Simulation summary

Compound & Case & Theory & Result \\
\hline
first TS of HF$_2$⁻ cleaving the Si–Ge bond of SiH(GeH$_3$)(OH)–GeH$_3$, a SiGe cluster, with NH$_4$⁺ present, in aqueous solution & 3 further explicit waters, etchant at 1 mol/L, its parts already together, associative path; at this point: Si-F forms & B3LYP-D4/C-PCM & length of the Si–Ge bond to the leaving group 2.387 Å; magnitude of the imaginary wavenumber 95 cm-1; length of the forming Si–F bond 2.288 Å; entering group–reaction centre–leaving group angle 79 degrees \\
the first transition state in the aqueous cleavage of the Si-Ge bond of Si(GeH3)(OH)2-GeH3 (a cluster model of SiGe) by OH⁻ & no further explicit waters, etchant at 1 mol/L, associative path; at this point: Si-O forms and H transfer & B3LYP-D4/C-PCM & length of the Si–Ge bond to the leaving group 2.393 Å; magnitude of the imaginary wavenumber 188 cm-1; length of the forming Si–O bond 2.415 Å; entering group–reaction centre–leaving group angle 83 degrees \\
the second transition state in the aqueous cleavage of the Si-Ge bond of Si(GeH3)3-GeH3 (a cluster model of SiGe) by F⁻ with NH4⁺ & 3 further explicit waters, etchant at 1 mol/L, its parts already together, associative path; at this point: Si-Ge breaks & B3LYP-D4/C-PCM & length of the Si–Ge bond to the leaving group 3.692 Å; magnitude of the imaginary wavenumber 62 cm-1 \\
3rd TS for Si-Ge cleavage with OH⁻(aq) as the etching species and the Si(OH)$_3$-Ge(GeH$_3$)$_3$ cluster standing in for SiGe & 3 further explicit waters, etchant at 1 mol/L, associative path; at this point: H transfer & B3LYP-D4/C-PCM & length of the Si–Ge bond to the leaving group 3.968 Å; magnitude of the imaginary wavenumber 1340 cm-1 \\
the second intermediate in the aqueous cleavage of the Si-Ge bond of Si(GeH3)(OH)2-GeH3 (a cluster model of SiGe) by OH⁻ & 2 further explicit waters, etchant at 1 mol/L, associative path; at this point: with the bond broken and a new group on the center & B3LYP-D4/C-PCM & length of the Si–Ge bond to the leaving group 4.270 Å \\